Simulation summary

r2SCAN ΔSCF gives an amorphous mixed oxide of indium, gallium and zinc in the atomic proportions 3:2:1 (pristine, quenched model 4) (remark: such values missed their lab check; a learned potential made the glass) an offset of the average oxygen 1s minus indium 3d binding-energy difference from the crystalline In₂O₃ value of 0.11 eV, a change in the average O 1s − Ga 2p binding energy difference relative to crystalline β-Ga₂O₃ of -0.41 eV and an offset of the average oxygen 1s minus zinc 2p binding-energy difference from the crystalline ZnO value of -0.38 eV.